Calculated properties

Within r2SCAN+rVV10, initially bare Au(100), after adsorbing 0.7 F per nm² (1.34 nm² cell) (remark: from a provisional projection) is found to have a mean F-Au ICOHP for added fluorine bonded to 2 Au of -1.25 eV and a mean F-Au bond order (ICOBI) for added F bonded to 2 Au of 0.17.